Calculated properties

BaF2(111), reaction Ba* + 2 F* + CO(g) → Ba vacancy + BaF2(CO)(g) at a top Ba atom (originally bonded to 7 F), 1.48 nm² cell by RPBE//r2SCAN+rVV10 (remark: not checked against measurements) -> overall reaction energy per atom removed 4.17 eV
LiF(100) surface, reaction Li* + F* + 2 N2H4(g) → Li vacancy + LiF(N2H4)2(g) at a top Li atom (originally bonded to 5 F), 1.18 nm² slab cell by ωB97M-V//r2SCAN+rVV10 (remark: not checked against measurements) -> overall reaction energy per atom removed 2.17 eV
NiF₂ (bulk) (P42/mnm), etch reaction NiF2(s) + 2 HBr(g) → NiBr2(g) + 2 HF(g) by ωB97M-V//r2SCAN+rVV10 (remark: only r2SCAN+rVV10 has a lab check's verdict) -> overall reaction energy per atom removed 2.12 eV
fluorinated monoclinic ZrO2(-111), with 18.0 F per nm², reaction Zr* + 4 F* + Hacnac(g) → Zr vacancy + ZrF3(acnac)(g) + HF(g) (acnac = 4-iminopent-2-en-2-olate) at a top Zr atom (originally bonded to 6 F; already out on the surface, 6.4 Å from its lattice site), in a rebuilt form of the surface, 1.33 nm² cell by r2SCAN+rVV10 (remark: this method missed its lab check on which materials etch; the surface has many rebuilt forms, and lower ones may exist; the surface is metastable, as it has a lower form) -> overall reaction energy per atom removed 2.37 eV
(101̄4) NiCl₂ with one additional NiCl₂ unit, reaction Ni* + 2 Cl* + C2H6(g) → NiCl(C2H5)(g) + HCl(g) at the added Ni atom (originally bonded to 4 Cl), 1.44 nm² slab cell by RPBE//r2SCAN+rVV10 (remark: r2SCAN+rVV10 missed its lab check on which materials etch; another spin state is close in energy; its electronic state is in doubt) -> overall reaction energy per atom removed 1.58 eV
amorphous HfOF2, reaction Hf* + 4 F* + 3 SiH4(g) → Hf vacancy + HfH3F(g) + 3 SiH3F(g) at a top Hf atom (originally bonded to 6 F), 1.39 nm² cell by RPBE//r2SCAN+rVV10 (remark: r2SCAN+rVV10 missed its lab check on which materials etch; one site of one small amorphous model) -> overall reaction energy per atom removed 4.33 eV
5-fold site on the GaF₃(011̄2) surface, reaction Ga* + 3 F* + 2 Zn(C2H5)2(g) → Ga vacancy + GaF(C2H5)2(g) + 2 ZnF(C2H5)(g) at a top Ga atom (originally bonded to 5 F), 2.01 nm² slab cell by RPBE//r2SCAN+rVV10 (remark: r2SCAN+rVV10 missed its lab check on which materials etch) -> overall reaction energy per atom removed 1.41 eV
LaCl₃ (bulk) (P63/m), etch reaction LaCl3(s) + 2 C2H6(g) → LaCl(C2H5)2(g) + 2 HCl(g) by RPBE//r2SCAN+rVV10 (remark: only r2SCAN+rVV10 has a lab check's verdict) -> overall reaction energy per atom removed 6.80 eV
β-ZrF4(100) with one added ZrF4 unit, reaction Zr* + 4 F* + N2H4(g) → ZrF4(N2H4)(g) at the added Zr atom (originally bonded to 6 F), 1.54 nm² cell by ωB97M-V//r2SCAN+rVV10 (remark: not checked against measurements) -> overall reaction energy per atom removed 0.96 eV
bulk FeCl2 (C2/m), etch reaction FeCl2(s) + 2 CH4(g) → Fe(CH3)2(g) + 2 HCl(g) by r2SCAN+rVV10 -> overall reaction energy per atom removed 6.42 eV
ZnF₂(101) surface, reaction Zn* + 2 F* + 2 CH4(g) → Zn vacancy + Zn(CH3)2(g) + 2 HF(g) at a top Zn atom (originally bonded to 5 F), 1.32 nm² slab cell by r2SCAN+rVV10 (remark: this method missed its lab check on which materials etch) -> overall reaction energy per atom removed 5.52 eV
InF₃ (bulk) (R-3c), etch reaction InF3(s) + 2 Hacnac(g) → InF(acnac)2(g) + 2 HF(g) (acnac = 4-iminopent-2-en-2-olate) by HSE06-D3(BJ)//r2SCAN+rVV10 (remark: only r2SCAN+rVV10 has a lab check's verdict) -> overall reaction energy per atom removed 2.03 eV
MnCl₂ (bulk) (R-3m), etch reaction MnCl2(s) + 2 H(Me2amd)(g) → Mn(Me2amd)2(g) + 2 HCl(g) (Me2amd = N,N'-dimethylacetamidinate) by rev-vdW-DF2//r2SCAN+rVV10 (remark: only r2SCAN+rVV10 has a lab check's verdict) -> overall reaction energy per atom removed 2.91 eV
5-fold site on the FeF₃(011̄2) surface, reaction Fe* + 3 F* + SiBr4(g) → Fe vacancy + FeF2Br(g) + SiFBr3(g) at a top Fe atom (originally bonded to 5 F), 1.33 nm² slab cell by RPBE//r2SCAN+rVV10 (remark: r2SCAN+rVV10 missed its lab check on which materials etch) -> overall reaction energy per atom removed 1.64 eV
bulk SnF4 (I4/mmm), etch reaction SnF4(s) + 4 NH3(g) → Sn(NH2)4(g) + 4 HF(g) by RPBE//r2SCAN+rVV10 (remark: only r2SCAN+rVV10 has a lab check's verdict) -> overall reaction energy per atom removed 2.58 eV
CaF₂(111) surface, reaction Ca* + 2 F* + 2 HNMe2(g) → Ca vacancy + Ca(NMe2)2(g) + 2 HF(g) at a top Ca atom (originally bonded to 7 F), 1.52 nm² slab cell by rev-vdW-DF2//r2SCAN+rVV10 (remark: r2SCAN+rVV10 missed its lab check on which materials etch) -> overall reaction energy per atom removed 9.19 eV
bulk CuI (F-43m), etch reaction CuI(s) + PMe3(g) → CuI(PMe3)(g) by HSE06-D3(BJ)//r2SCAN+rVV10 (remark: only r2SCAN+rVV10 has a lab check's verdict) -> overall reaction energy per atom removed 0.62 eV
α-AlF3(01-12) with one added AlF3 unit, reaction Al* + 3 F* + 3 iPrOH(g) → Al(OiPr)3(g) + 3 HF(g) at the added Al atom (originally bonded to 5 F), 1.92 nm² cell by HSE06-D3(BJ)//r2SCAN+rVV10 (remark: r2SCAN+rVV10 missed its lab check on which materials etch) -> overall reaction energy per atom removed 4.58 eV